First-principles data

formula  symmetry  theory  remark  highest zone-center phonon frequency [cm-1]
LaAu2ZnGe  I-4m2  PET-OMat-S (machine-learned potential)  without LO-TO splitting  186